Calculated properties

Calculations on Mo on In's site in InAlP2 in P-4m2 with DD-RSH-CAM yield an emission width at 300 K (electron capture at charge +1) of 0.29 eV.
With hybrid DFT (HSE06), we obtain for a vanadium substitutional on Ga in gallium aluminum phosphide GaAl3P4 in P-43m (an ordered alloy) (remark: this method missed its lab check on levels) an emission width at 300 K (hole capture at charge -1) of 0.26 eV.
With hybrid DFT (HSE06), we obtain for a Ti substitutional on Ga in gallium aluminum phosphide Ga3AlP4 in P-43m (an ordered alloy) (remark: this method missed its lab check on levels) an emission width at 300 K (electron capture at charge +1) of 0.24 eV.
Calculations on a W substitutional on Zn in magnesium zinc oxide MgZnO2 in Pmc2_1 (an ordered alloy) with hybrid DFT (HSE06) yield an emission width at 300 K (hole capture at charge +2) of 0.73 eV.
Calculations on a Nb substitutional on Zn in zinc-blende ZnS with DD-RSH-CAM yield an emission width at 300 K (electron capture at charge +2) of 0.36 eV.
With hybrid DFT (HSE06), we obtain for a Zn substitutional on Al in magnesium aluminium oxide spinel (remark: a lower state may be missing; not checked against measurements) an emission width at 300 K (electron capture at charge 0) of 0.66 eV.